DFT results

In3Ga3Al2P2As6 (C2) by PET-OMat-S (machine-learned potential) -> Voigt–Reuss–Hill shear modulus 34.12 GPa, Hill-averaged Young's modulus 85.89 GPa, ω_max(Γ) of the simulation cell 378.0 cm-1, formation energy referenced to the Pmm2 phases of In3AlPAs3 and Ga3AlPAs3 6.155 meV atom⁻¹, Voigt-Reuss-Hill Poisson ratio ν_VRH 0.258, Vickers hardness HV from an empirical formula 5.153 GPa
BeZnTe2 (Pmn2_1) by vdW-DF2 -> Voigt–Reuss–Hill shear modulus 26.14 GPa, Hill-averaged Young's modulus 64.91 GPa, Voigt-Reuss-Hill Poisson ratio ν_VRH 0.241, polycrystalline longitudinal sound velocity 3.956 km s⁻¹, polycrystalline transverse sound velocity 2.309 km s⁻¹, Debye characteristic temperature from elastic data 251.4 K